Calculated properties

[PBEsol] B2 CdSc (Pm-3m, cubic): atomic volume = 21 Å3/atom